Simulation summary

crystal, space group, case, theory, remark, isotropic hyperfine coupling constant of ¹⁷⁷Hf [MHz], dipolar ¹⁷⁷Hf hyperfine coupling constant T (A∥ = a_iso + 2T) [MHz]
monoclinic HfO2, P21/c, "S on O's site next to interstitial F, charge 0, spin 1/2, on the O site with 3 Hf at a mean 2.08 Å, about C1 symmetry, nucleus: Hf with 7 O at 2.04 to 2.24 Å, 4.08 Å from the atom with the most spin", HSE06, this charge is never the stable one; the isotropic part lacks core polarization, 12.2, 2.13